Calculated properties

formula & symmetry & system & functional & remark & result \\
\hline
MnCo5Zn2 & I4/mmm & (100) surface, 8.0 Å film & HSE06 & doubtful: it includes the strain energy of another functional's geometry & surface energy γ 1.45 J/m2 \\
monoclinic Ti$_2$NbPd$_8$ & C2/m & - & PBEsol & - & mean density of states in a window of roughly ±0.4 eV centred on E$_F$ 0.586 states/eV per atom \\
tetragonal MgAg$_2$SiTe$_4$ & I$\bar{4}$2m & - & LDA & - & effective mass of electrons 0.07 m0 \\
orthorhombic Li$_2$MgBr$_4$ & Cmmm & Zn replacing Mg (Zn$_{Mg}$), 1/8 substitution & r2SCAN+D3(BJ)-ATM & - & calculated largest energy gap near the Fermi level 4.654 eV; calculated HOMO-LUMO gap 4.654 eV \\